Computed values

HfTiVN3 [P-3m1], P-3m1-type order, 33% pairs of dissimilar atoms; PET-MAD-S 1.6 (machine-learned potential); isotropic aggregate V_S: 3.991 km s⁻¹; θ_D from the mean sound velocity: 614.4 K
Na3Ag3O2I2 [P-4m2], (001) in-plane biaxial strain of -2%; PBEsol; strain energy E_s: 2.922 meV/atom; average in-plane stress (σ_xx + σ_yy)/2 (tensile > 0): -1.155 GPa